Calculated properties

With PBEsol ΔSCF on HSE06 geometries, we obtain for an O atom (bonded to 3 Hf at 2.03 to 2.19 Å; 3.1 Å from the defect's centre; 3.4 Å into the amorphous HfO2 from the interface) at an O vacancy with added H (charge +3; 5.1 Å into the amorphous HfO2 from the interface) in a stack of amorphous HfO2 on amorphous InGaZn4O7 (remark: atoms' shifts narrowly missed their lab check; one small model of the interface; includes a wider rearrangement of the stack; atoms move off their sites; the passivant doesn't stay bonded at the defect; the defect has rebonded away from its first site) an EB(O 1s, with defect) − EB(O 1s, same atom without defect) of 0.83 eV, an initial-state term of ΔEB(O 1s) relative to the same atom in the defect-free model of 0.74 eV and a final-state (screening) contribution to the O 1s binding energy shift relative to the same atom in the defect-free structure of 0.09 eV.

Calculations on an O atom (bonded to 1 C at 1.42 Å and 1 Si at 1.68 Å with an angle of 116°; 1.4 Å from the defect's centre; 0.4 Å into the amorphous SiO2 from the interface) at a Si vacancy (charge +1; spin moment 1 μB; 0.7 Å into the 4H-SiC from the interface) in a stack of SiO2 layer on the 4H-SiC(11-20) surface with HSE06 ΔSCF (remark: atoms' shifts narrowly missed their lab check; one small model of the interface; the mean of any spin-split line; includes a wider rearrangement of the stack; atoms move off their sites) yield an O 1s core-level shift with respect to the mean binding energy in the interior of a-SiO2 without the defect of 0.37 eV.

Calculations on an O atom (bonded to C and Ge) of intact adsorbed Ge(OMe)4 on bare Cu(111) surface (at a coverage of 1.14/nm²) with PBEsol ΔSCF on r2SCAN+rVV10 geometries (remark: not checked against measurements; at best metastable, as a reacted form is lower; the hole is probably overscreened in this small cell) yield a core-level O 1s binding-energy shift (relative to O bonded to C and Ge in gaseous Ge(OMe)4, after adding the adsorbate-free surface's work function) of -1.86 eV.

With r2SCAN ΔSCF on HSE06 geometries, we obtain for an O atom (bonded to 4 Al at 1.81 to 2.13 Å; 2.3 Å from the defect's centre; 5.0 Å into the amorphous Al2O3 from the interface at the Si face (0001) of 4H-SiC) at an O vacancy (charge 0; 5.3 Å into the amorphous Al2O3 from the interface at the C face (000-1) of 4H-SiC) in a stack of Al2O3 layer on the 4H-SiC(0001) surface (remark: atoms' shifts narrowly missed their lab check; one small model of the interface; not converged with the cell's size) an O 1s core-level shift with respect to the mean binding energy in the interior of a-Al2O3 without the defect of 0.26 eV.

Calculations on Li on Ga's site next to Sn on Ga's site in β-Ga2O3 (space group C2/m) (charge -1, on the Ga site with 6 O at 1.94 to 2.07 Å, atom: O with 1 Ga at 1.80 Å, 1 Sn at 1.97 Å and 1 Li at 2.07 Å, 2.0 Å from the defect) with PBEsol ΔSCF on r2SCAN geometries (remark: such values missed their lab check) yield an O 1s core-level shift relative to the same site in the perfect crystal of -0.77 eV and an O 1s binding energy minus its site-averaged value in the defect-free lattice of -0.99 eV.

Calculations on an O atom (bonded to 1 O at 1.45 Å, 1 Ga at 1.97 Å and 1 In at 2.23 Å; 3.3 Å from the defect's centre; 3.2 Å into the amorphous InGa3Zn2O8 from the interface) at a Ga vacancy with added H (charge 0; 1.5 Å into the amorphous InGa3Zn2O8 from the interface) in a stack of amorphous Al2O3 film on amorphous InGa3Zn2O8 with HSE06 ΔSCF (remark: atoms' shifts narrowly missed their lab check; one small model of the interface; includes a wider rearrangement of the stack; atoms move off their sites) yield an O 1s core-level shift with respect to the mean binding energy in the interior of a-InGa3Zn2O8 without the defect of 1.85 eV.

Calculations on an O atom (neighbours Ga at 1.82 Å (which has 4 O), Ga at 1.96 Å (3 O), In at 2.10 Å (5 O); 2.35 Å from the defect) at an O vacancy (charge 0; the missing O was bonded to 1 In and 2 Ga; nearest metals Ga at 1.5 Å, In at 1.9 Å, Ga at 2.4 Å, In at 3.2 Å and Ga at 3.6 Å) in a-In-Ga-O (cation ratio In:Ga = 1:2) with HSE06 ΔSCF on r2SCAN geometries (remark: not checked against measurements; a learned potential made the glass) yield an O 1s core-level binding energy shift relative to the O average in the defect-free film of 0.44 eV.

With PBEsol ΔSCF on HSE06 geometries, we obtain for an O atom (bonded to 2 Hf at 1.94 to 1.98 Å with an angle of 165°; 3.3 Å from the defect's centre; 2.3 Å into the amorphous HfO2 from the interface) at a Ge dangling bond (backed by two Ge and one O) with added F (charge 0; 0.2 Å into the amorphous HfO2 from the interface) in a stack of HfO2/Ge(001) (remark: atoms' shifts narrowly missed their lab check; one small model of the interface) an O 1s core-level shift with respect to the mean binding energy in the interior of a-HfO2 without the defect of -0.89 eV, an initial-state (IS) core-level shift ΔEIS of O 1s, with the mean binding energy inside the defect-free amorphous HfO2 taken as zero of -0.78 eV and a final-state relaxation component of the oxygen 1s photoemission shift from the average line inside the amorphous HfO2 before the defect is introduced of -0.11 eV.

With r2SCAN ΔSCF on HSE06 geometries, we obtain for an O atom (bonded to 3 Al at 1.77 to 1.92 Å; 4.6 Å from the defect's centre; 2.5 Å into the amorphous Al2O3 from the interface) at an O vacancy (charge +2; 0.1 Å into the amorphous Al2O3 from the interface) in a stack of amorphous HfO2 film on amorphous Al2O3 (remark: atoms' shifts narrowly missed their lab check; one small model of the interface; includes a wider rearrangement of the stack; atoms move off their sites; a lower structure may be missing) an O 1s core-level shift with respect to the mean binding energy in the interior of a-Al2O3 without the defect of 0.68 eV.

With r2SCAN ΔSCF on HSE06 geometries, we obtain for an O atom (bonded to 1 Si at 1.63 Å and 1 Hf at 1.97 Å with an angle of 142°; 0.8 Å from the defect's centre; 0.8 Å into the amorphous SiO2 from the SiO2/Hf0.5Zr0.5O2 interface nearest the channel's lower face) at an O vacancy (charge 0; 0.8 Å into the amorphous SiO2 from the SiO2/Hf0.5Zr0.5O2 interface nearest the channel's lower face) in a stack of Hf0.5Zr0.5O2-on-SiO2 dielectric stack on the (001) surface of silicon (remark: atoms' shifts narrowly missed their lab check; one small model of the interface; atoms move off their sites) an EB(O 1s, with defect) − EB(O 1s, same atom without defect) of -1.55 eV.

With LAK ΔSCF on r2SCAN geometries, we obtain for an O atom (of a hydroxyl; neighbours Zn at 1.97 Å (which has 4 O), Zn at 2.00 Å (4 O), Zn at 2.05 Å (4 O); H at 1.017 Å; 1.02 Å from the defect) at two interstitial H from a split H2 (charge 0; as one H on metal and a hydroxyl; the metals nearest to either H are Zn at 1.6 Å, Zn at 2.3 Å, Zn at 2.4 Å, Zn at 2.4 Å and Zn at 2.6 Å) in a-In-Zn-O (cation ratio In:Zn = 1:3) (remark: a learned potential made the glass) an O 1s core-level binding energy shift relative to the O average in the defect-free film of 2.14 eV.

With PBEsol ΔSCF on HSE06 geometries, we obtain for an O atom (bonded to 1 Si at 1.60 Å and 1 Al at 1.68 Å with an angle of 121°; bonded to the added Al; 4.3 Å into the amorphous SiO2 from the interface) at a Si dangling bond (backed by three O) with Al in place of the Si (charge 0; 3.2 Å into the amorphous SiO2 from the interface) in a stack of SiO2/Si(001) (remark: atoms' shifts narrowly missed their lab check; one small model of the interface) an EB(O 1s, with defect) − EB(O 1s, same atom without defect) of -0.43 eV, an initial-state term of ΔEB(O 1s) relative to the same atom in the defect-free model of -0.37 eV and a final-state (screening) contribution to the O 1s binding energy shift relative to the same atom in the defect-free structure of -0.06 eV.

Calculations on an O atom (bonded to C; one of 3 alike) of intact adsorbed Co(CO)3(NO) on bare Rh(111) surface (at a coverage of 1.01/nm²) with RPBE ΔSCF on r2SCAN+rVV10 geometries (remark: not checked against measurements; at best metastable, as a reacted form is lower) yield a ΔBE(O 1s) vs. O bonded to C in Co(CO)3(NO)(g) (adsorbate-free surface work function Φ added) of -3.64 eV.

Calculations on an O atom (of a hydroxyl; neighbours Zn at 2.01 Å (which has 4 O), Zn at 2.09 Å (4 O), In at 2.24 Å (5 O); H at 0.988 Å; 0.99 Å from the defect) at two interstitial H from a split H2 (charge 0; as one H on metal and a hydroxyl; the metals nearest to either H are Zn at 1.6 Å, Zn at 2.4 Å, Zn at 2.5 Å, In at 2.6 Å and In at 2.7 Å) in a-In-Zn-O (cation ratio In:Zn = 1:5) with LAK ΔSCF on r2SCAN geometries (remark: a learned potential made the glass; includes a lasting rearrangement of the glass) yield an O 1s core-level binding energy shift relative to the O average in the defect-free film of 1.56 eV.

Calculations on an O atom (neighbours In at 2.06 Å (which has 6 O), In at 2.11 Å (6 O), In at 2.13 Å (6 O); 3.42 Å from the defect) at an O vacancy with one H 2.3 Å away (charge -1; as H on metal; the missing O was bonded to 3 In; the metals nearest to the vacant site are In at 1.3 Å, In at 2.0 Å, In at 2.5 Å, In at 3.7 Å and In at 3.8 Å) in amorphous In-Ga oxide (In:Ga = 3:1) with HSE06 ΔSCF on r2SCAN geometries (remark: not checked against measurements; a learned potential made the glass; the structure isn't a minimum in HSE06; it may ionize in a larger cell; metals trap two of the electrons, and in HSE06 such forms are almost never as stable as charge +1; without the cell's charged background, about 0.2 eV higher per unit of positive charge) yield an O 1s core-level binding energy shift relative to the O average in the defect-free film of -0.74 eV.

With HSE06 ΔSCF on r2SCAN geometries, we obtain for an O atom (neighbours Ga at 1.88 Å (which has 4 O), Ga at 1.88 Å (4 O), Ga at 1.89 Å (5 O)) in non-crystalline In–Ga–Zn oxide with [In]:[Ga]:[Zn] = 2:3:1 (pristine, quenched model 3) (remark: not checked against measurements; a learned potential made the glass) an O 1s core-level binding energy shift relative to the O average in the defect-free film of 0.69 eV.